Simulation summary

crystal & space group & system & method & result \\
\hline
MnSc2ZrS6 & R3, no. 146 & at 600 K & r²SCAN & a-axis lattice thermal conductivity 1.5 W m-1 K-1; lattice thermal conductivity along the b axis 1.5 W m-1 K-1; κ_L along c 1.7 W m-1 K-1 \\
Li3AlSiO5 & Pna21, no. 33 & at 600 K & r²SCAN & a-axis lattice thermal conductivity 6.3 W m-1 K-1; lattice thermal conductivity along the b axis 5.5 W m-1 K-1; κ_L along c 8.3 W m-1 K-1 \\
BaMnTeO6 & P312, no. 149 & at 600 K & r2SCAN+U & a-axis lattice thermal conductivity 4.8 W m-1 K-1; lattice thermal conductivity along the b axis 4.8 W m-1 K-1; κ_L along c 2.3 W m-1 K-1 \\
Mn3PtS8 & R-3m & at 300 K & r2SCAN+rVV10 & lattice thermal conductivity (k_L) 25 W m-1 K-1; k_L (no isotope scattering) 25 W m-1 K-1; κ_ph with boundary scattering for 100 nm grains 11 W m-1 K-1; thermal diffusivity α (lattice only) 13 mm²/s; volumetric heat capacity at constant volume 1.93 MJ/(m³ K); anharmonic phonon line width in % of frequency (heat-capacity-weighted average) 0.31 \\